Calculated properties

* α-cristobalite SiO2(101) with 4.9 single silanols per nm², band of the symmetric C-H stretch of CH3 bonded to C (3 modes per cell) at the reacting site after the step O-HfCl3* + tBuOH → O-HfCl2(OtBu)* + HCl (earlier: HfCl4 binds at O-H and loses Cl as HCl), 1.6 nm² cell: rev-vdW-DF2 (remark: the product may have lower forms) mean bond length ⟨r⟩ of the stretching bonds 1.102 Å